Computed values

WC gives Li4Si3GeO10 in P1, No. 1 (remark: doubtful: it includes the strain energy of another functional's geometry) an energy of mixing from Li2Si2O5 and Li2Ge2O5 in the Ccc2 structure of 4.404 meV/atom.